Computed values

Zn2Hg3Se2Te3 in Cm was studied in HSE (remark: doubtful: it includes the strain energy of another functional's geometry), where its enthalpy of mixing ΔH_mix from the Imm2 end members Zn5Se2Te3 and Hg5Se2Te3 equals 5.604 meV/atom.